Simulation summary

[HSEsol] Sc2Pd3Al (space group P-3m1), neutral Pd vacancy (next to 1 Al, 6 Pd and 7 Sc), 48-atom cell: average DOS within approximately ±0.4 eV of the Fermi level = 0.445 states/eV per atom